DFT results

At the r2SCAN on r2SCAN+rVV10 geometries level, the adsorbed product of the step O-H* + SiMe3Cl → O-SiMe2Cl* + CH4 on α-cristobalite SiO2(101) with 4.9 Q³ silanols/nm² (adsorbed at an areal density of 0.61/nm²) (remark: the product may have lower forms) shows an E_vac(with adsorbate) − E_vac(without adsorbate) of -0.32 eV.